Calculated properties

When the (110) surface of AlB2P3 [Cmc21] (15.5 Å film) is calculated with r2SCAN+D4, the VBM depth below vacuum is 5.17 eV. We ran rev-vdW-DF2 on substitutional Cl on the S site (ClS) (site 3 of 4) in HfSnS₄ [P3m1] (1 in 16) (remark: doubtful) and found that its total magnetization of the cell is 0.328 μB and its maximum atom-resolved spin moment is 0.056 μB. When the (001) surface of TaNb₂CN₂ [Immm] (4.7 Å film) is calculated with rev-vdW-DF2, the electron work function is 3.90 eV. When an atomically thin sheet of β-indium monoselenide [P6₃/mmc] (1 layer) is calculated with PBEsol+D3, the electron band mass is 0.18 mₑ. We ran SCAN on a neutral interstitial Li atom (Liᵢ) in Y₂ScAlO₆ [P6̄m2] (30-atom cell) and found that its total magnetization of the cell is 1 μB and its maximum atom-resolved spin moment is 0.190 μB. When P substituting for Se (site 4 of 4) in CdHg4ZnSe6 [Cm] (4.17% P) is calculated with PBEsol, the lattice parameter along the a axis is 7.388 Å, the lattice constant b is 12.77 Å, the cell parameter along the c axis is 7.372 Å, the average distance from the dopant site to its 4 nearest neighbors is 2.417 Å and the per-atom volume change ΔV/V0 is -0.691 %. When Hf₂ZrC₃ [P3̄m1] is calculated with PBEsol, the average DOS within approximately ±0.2 eV of the Fermi level is 0.145 states/eV per atom. When rutile manganese(II) fluoride [P4₂/mnm] is calculated with PBE, the maximum atom-resolved spin moment is 4.572 μB. In the lab, it shows an ordered moment of 5 μB (rutile, for Mn). When the (112̄0) surface of CdZnSeTe [R3m] (6.5 Å film) is calculated with HSE06@PBE, the calculated electronic band gap is 2.31 eV. When the (110) surface of ZnSnSb2 [I-42d] (8.9 Å film) is calculated with optB88-vdW, the VBM depth below vacuum is 4.56 eV. We ran MACE-MPA-0 (machine-learned potential) on Y₆Fe₃Cu [P3̄] and found that its G_VRH is 20.47 GPa, its Young's modulus (Voigt–Reuss–Hill average) is 54.48 GPa, its maximum zone-centre vibrational frequency of the computational cell is 308.8 cm^-1, its mixing enthalpy with respect to P63/m Y₃Cu₂ and P63/m Y₃Fe₂ is 39.2 meV per atom, its Poisson's ratio (Hill) is 0.330 and its longitudinal wave speed cL in a polycrystal is 3.834 km s⁻¹. We ran PBE on an atomically thin sheet of beta-hafnium nitride iodide (2 layers) and found that its VBM depth below vacuum is 4.75 eV. We ran r2SCAN+D3(BJ) on an atomically thin sheet of aluminum monoselenide [C2/m] (1 layer) and found that its hole conductivity effective mass (directional harmonic mean) is 0.754 mₑ. When substitutional In on the Si site (InSi) (site 3 of 3) in ordered Sn₀.₂₅Si₀.₂₅Ge₀.₅ [P3m1] (1 in 9) is calculated with PBE (remark: doubtful), the total magnetization of the cell is 0.493 μB and the maximum atom-resolved spin moment is 0.019 μB. When TiPtSi₂ [Pmn2₁] is calculated with PBEsol, the average DOS within approximately ±0.2 eV of the Fermi level is 0.437 states/eV per atom. We ran PBEsol on neutral B on the As site (BAs) in c-boron arsenide (32-atom cell) and found that its calculated energy separation between the highest filled and lowest empty states is 0.000 eV.